DFT results

* amorphous gallium zinc oxide with an atomic Ga:Zn ratio of 1:1, Zn atom (bonded to 5 O at 1.90 to 2.37 Å), defect-free, quenched sample 1: LAK on r2SCAN geometries (remark: such values missed their lab check; a learned potential made the glass) ⁶⁷Zn NQCC (C_Q) -26.2 MHz
* amorphous phase of In-Ga-Zn-O with 1:1:4 cation stoichiometry, Zn atom (with a share of the trapped electrons; neighbours O at 1.92 and 1.97 Å; nearest metal Zn at 2.39 Å; 1.49 Å from the defect) at an O vacancy (charge 0; the missing O was bonded to 4 Zn; nearest metals Zn at 1.5 Å, Zn at 1.8 Å, Zn at 1.9 Å, Zn at 2.8 Å and Zn at 3.3 Å): LAK on r2SCAN geometries (remark: such values missed their lab check; a learned potential made the glass) ⁶⁷Zn NQCC (C_Q) 37.6 MHz, ηQ 0.63
* amorphous indium zinc oxide with an atomic In:Zn ratio of 1:1, Zn atom (bonded to 4 O at 1.89 to 2.08 Å) (the lower in coupling of 2 such), defect-free, quenched sample 2: r2SCAN (remark: such values missed their lab check; a learned potential made the glass) ⁶⁷Zn NQCC (C_Q) -24.4 MHz, ηQ 0.19
* amorphous InGaZnO₄, Zn atom (bonded to 4 O at 1.99 to 2.02 Å), defect-free, quenched sample 7: LAK on r2SCAN geometries (remark: such values missed their lab check; a learned potential made the glass) ⁶⁷Zn NQCC (C_Q) 15.3 MHz